DFT results

Calculations on an O vacancy with added NH near the interface of nitrided SiO2 on the polar faces of 4H-SiC (0.9 Å past interface 1 into nitrided amorphous SiO2 on the 4H-SiC(0001) Si face) with HSE06 (remark: one site in one model; one charge is only metastable; the passivant doesn't stay bonded at the defect; includes a wider rearrangement of the stack; this method missed its lab check) yield a transition level above valence band of 4H-SiC (0/-1) of 3.73 eV and a transition level above valence band of 4H-SiC (0/-2) of 3.14 eV.